Computed values

* ThPb in R-3m, (11-20) surface, slab thickness = 5.2 Å: r2SCAN+SOC DOS within ~0.2 eV of E_F 0.922 states/eV per atom
* FeB-type HfSi in Pnma, (100) surface, 6.8 Å film: PBEsol DOS within ~0.2 eV of E_F 0.471 states/eV per atom
* fluorite-type PtSn2, (111) surface, slab thickness = 15.1 Å: LDA DOS within ~0.2 eV of E_F 0.451 states/eV per atom
* VW2Si6 in C2/m, (010) surface, slab thickness = 9.0 Å: PBE DOS within ~0.2 eV of E_F 0.649 states/eV per atom
* FeCo2 in P-3m1: revPBE DOS within ~0.2 eV of E_F 0.986 states/eV per atom, ⟨v_F⟩ 3.074 10⁵ m/s, spin polarisation near the Fermi level -57.20 %, largest single-site spin moment (m_max) 2.366 μB
* gamma-titanium aluminide, (101) surface, slab thickness = 13.9 Å: WC DOS within ~0.2 eV of E_F 1.117 states/eV per atom
* Al3Zn in Pm-3m: PBE DOS within ~0.2 eV of E_F 0.373 states/eV per atom, ⟨v_F⟩ 14.42 10⁵ m/s
* Ta2TiGe2Si4 in C222, (001) surface, slab thickness = 20.1 Å: PBE DOS within ~0.2 eV of E_F 0.485 states/eV per atom
* Ti2ZrCN2 in P3m1, (11-20) surface, 9.3 Å film: r2SCAN DOS within ~0.2 eV of E_F 0.420 states/eV per atom
* YNi2B2C in I4/mmm, (100) surface, 7.0 Å film: PBE DOS within ~0.2 eV of E_F 0.487 states/eV per atom
* Co2ZrSi2 in I4/mmm, (100) surface, slab thickness = 7.4 Å: PBEsol DOS within ~0.2 eV of E_F 1.023 states/eV per atom
* B2NAs in C2/m: LDA DOS within ~0.2 eV of E_F 0.131 states/eV per atom
* tantalum digermanide (TaGe2) in P6222: rSCAN DOS within ~0.2 eV of E_F 0.353 states/eV per atom
* ThPd2Si2 in I4/mmm, (100) surface, slab thickness = 10.4 Å: PBEsol DOS within ~0.2 eV of E_F 0.692 states/eV per atom
* hafnium carbide (HfC), slab cut parallel to the (001) plane, around 12 angstroms thick, outermost hafnium swapped out for tungsten: r2SCAN DOS within ~0.2 eV of E_F 0.501 states/eV per atom
* HfPtGe2 in Pmn21, (010) surface, slab thickness = 11.5 Å: PBEsol DOS within ~0.2 eV of E_F 0.534 states/eV per atom